Computed values

DFT (r2SCAN) run on m-HfO2, substitutional lanthanum impurity at the hafnium site (LaHf), charge state -1 finished: La off-site displacement Δr = 0.11 Å
DFT (r2SCAN) run on ZnInGaO4 [R3m], La on In's site, ordered model, neutral finished: La off-site displacement Δr = 0.01 Å